Formula, Symmetry, Case, Functional, Result
Al7CoNb4, P-3m1, -, r2SCAN meta-GGA, volume 15.3 Å³/atom
SrLaMgTaO6, Pc, (111) surface, r2SCAN meta-GGA, surface energy 1.39 J/m2